Computed values

[r2SCAN] AgAu₅Zn₄ (P4/mmm), Zn-site Sn (8-fold site), 1 in 16 (remark: doubtful): ΔE_sub = 1.15 eV
[r2SCAN] F₆KOs (R3̄), (112̄0) face, 11.3 Å film: EA = 6.09 eV